wurtzite GaN [P63mc], Fe on Ga's site next to a vacancy of N, charge +1, spin 5/2, about Cs symmetry, nucleus: Ga with 4 N at 1.94 to 1.95 Å, 3.19 Å from the atom with the most spin, mean of 2 alike; HSE (remark: the isotropic part lacks core polarization); isotropic ⁶⁹Ga hyperfine coupling a 8.11 MHz; axial ⁶⁹Ga hyperfine coupling b (A∥ = a + 2b) 1.24 MHz